Simulation summary

CsNaZnS$_{2}$ (#15); PET-OMAD-S (machine-learned potential); lowest optical phonon at the zone centre (negative if imaginary) 30.00 cm⁻¹
HfV6Ge6 (P6/mmm); DFT (PBEsol); lowest optical phonon at the zone centre (negative if imaginary) 100.0 cm⁻¹
MgVN$_{2}$ (#166); DFT (PBEsol); lowest optical phonon at the zone centre (negative if imaginary) 122.3 cm⁻¹
Cs$_{2}$CuAuCl$_{2}$Br$_{4}$ (#139); DFT (PBEsol); lowest optical phonon at the zone centre (negative if imaginary) 25.37 cm⁻¹